We ran optB86b-vdW on a cubic AgCuSn(110) slab [F-43m, no. 216] (4.3 Å thick) and found that its vacuum work function is 4.37 eV.

When a rhombohedral Sc4PdNi3(10-10) slab [R-3m, no. 166] (6.5 Å thick) is calculated with r²SCAN, the vacuum work function is 3.34 eV.

We ran MACE-MPA-0 (machine-learned potential) on rhombohedral MgCu2Zn4 [R-3m, no. 166] and found that its cell volume per atom is 14.5 Å3/atom.

When a tetragonal OsAl2(001) slab [I4/mmm, no. 139] (8.3 Å thick) is calculated with HSE12, the theoretical VBM–CBM gap is 0.00 eV.

When Ta substituting for Ti in Ti2Co3Ni [R-3m] (1 in 8) is calculated with PBEsol, the density of states within about 0.4 eV of the Fermi energy is 1.361 states/eV per atom, the DOS spin polarization near EF is -12.35 %, the total spin moment ms of the cell is 4.793 μB and the highest spin moment of any atom is 0.447 μB.

We ran PBEsol on a trigonal YCuSe2(11-20) slab [P3m1, no. 156] (4.0 Å thick) and found that its theoretical minimum vertical band gap is 1.934 eV.

When the (001) surface of Hf4NbN5 [I4/m] (4.5 Å film) is calculated with HSE06, the theoretical VBM–CBM gap is 0.00 eV.

When Na2AgCl3 [I4/mmm] is calculated with HSE06, the theoretical minimum vertical band gap is 5.189 eV.

When a neutral Ni antisite on the Y site in orthorhombic YNiGa [Pnma, no. 62] (periodic cell with 24 atoms) is calculated with HISS, the density of states within about 0.4 eV of the Fermi energy is 0.448 states/eV per atom.

When an As atom occupying an O lattice site (site 4 of 4) in triclinic Na2MgH4S2O8 [P-1, no. 2] (1/16 substitution) is calculated with HSE06+D3(BJ), the theoretical largest Eg near the Fermi energy is 2.204 eV, the theoretical gap between the highest occupied and lowest unoccupied levels is 1.786 eV, the total spin moment ms of the cell is 1 μB and the highest spin moment of any atom is 0.362 μB.

When CuAg3Ge2S6 [P1] is calculated with r²SCAN, the energy relative to the composition-weighted average of Cu2GeS3 and Ag2GeS3 in their Imm2 forms is 6.591 meV atom⁻¹.

When a Br atom occupying an O lattice site (6-fold site) in orthorhombic BaMg2O3 [Immm, no. 71] (with 16.7% bromine) is calculated with LDA, the theoretical largest Eg near the Fermi energy is 2.268 eV and the theoretical gap between the highest occupied and lowest unoccupied levels is 0.000 eV.

We ran HSE06 on a tetragonal La5Zn4Al(101) slab [P4/mmm, no. 123] (10.9 Å thick) and found that its density of states within about 0.2 eV of the Fermi energy is 0.706 states/eV per atom.

When a (0001) film of Ca3Mg4Y2 (about 10 Å thick (on the ordered crystal's own axes), with Na for the outermost Ca) is calculated with HSE06, the theoretical VBM–CBM gap is 0.00 eV.

We ran r2SCAN+rVV10 on a Cu atom occupying a Ni lattice site in cubic RhPdNiAl [F-43m, no. 216] (1/8 substitution) and found that its density of states within about 0.4 eV of the Fermi energy is 0.640 states/eV per atom, its DOS spin polarization near EF is -61.16 %, its total spin moment ms of the cell is 7.364 μB and its highest spin moment of any atom is 0.914 μB.

When a neutral Au vacancy (site 6 of 7) in orthorhombic MnAu14Ge [Amm2, no. 38] (32-atom cell, chemical potentials of the pure elements) is calculated with PBEsol, the defect formation enthalpy ΔHf is 0.68 eV.

When a monoclinic Cd3ZnS3Se(010) slab [Cm, no. 8] (4.1 Å thick) is calculated with optB88-vdW, the E_vac − E_CBM is 3.92 eV.

When the (010) surface of Na4LiI5 [Immm] (12.7 Å film) is calculated with HSE06, the E_vac − E_CBM is 1.86 eV.

We ran r²SCAN on the (010) surface of CsAu2P [Cmcm] (14.4 Å film) and found that its ionization energy is 3.24 eV.

When a Zr atom occupying a Hf lattice site in trigonal HfMoGe [P31m, no. 157] (1/9 substitution) is calculated with r2SCAN+SOC (remark: doubtful: it includes the strain energy of another functional's geometry), the ΔE_sub is -0.12 eV.

We ran HSE06 on the (001) surface of Ag4SnSe5 [I4/m] (8.2 Å film) and found that its theoretical VBM–CBM gap is 0.00 eV.

We ran PBEsol on Sn4Se5 [I4/m] and found that its density of states within about 0.4 eV of the Fermi energy is 0.451 states/eV per atom.

When a neutral Ti vacancy in tetragonal HfTiN2 [I41/amd, no. 141] (periodic cell with 32 atoms) is calculated with PBEsol, the reflectivity at 589 nm is 44.55 %, the refractive index at a wavelength of 589 nm is 0.832, the absorption index k at 589 nm is 1.626, the refractive index at a wavelength of 193 nm is 2.364 and the absorption index k at 193 nm is 1.699.

When Pt6ZnSb [Fm-3m] is calculated with r²SCAN, the density of states within about 0.4 eV of the Fermi energy is 0.531 states/eV per atom.